Simulation summary

Q: What does HSEsol give for iron incorporated on the zinc sublattice (Fe_Zn) in wurtzite zinc oxide (space group P6₃mc) (most favourable atomic arrangement for each defect charge) (remark: one charge would lose its carrier to a band; not checked against measurements)?
A: The (+/0) thermodynamic transition level above the valence band edge is 2.52 eV, the linear pressure coefficient of ε(+1/0) − E_VBM is -4 meV/GPa and the d[E_C − ε(+1/0)]/dP is 19 meV/GPa.
In experiments on ZnO (P63mc), the defect level below the conduction band is 1.4 eV (single crystal, for Fe, deep donor, Fe3+ to conduction band, optical ionisation threshold).

Task: estimate the dielectric-dependent range-separated hybrid r²SCAN result for the O_Se/V_Se complex (vacancy on the opposite side of the layer) in free-standing monolayer 2H-MoSe₂ (remark: such values missed their lab check).
Answer: (+/0) thermodynamic transition level above the valence band edge 0.22 eV, (+/0) thermodynamic transition level below the conduction band edge 2.22 eV, charge-state transition energy E(+1/0) on the absolute vacuum scale -5.77 eV, (0/-) thermodynamic transition level above the valence band edge 1.78 eV, (0/-) thermodynamic transition level below the conduction band edge 0.66 eV and charge-state transition energy E(0/-1) on the absolute vacuum scale -4.21 eV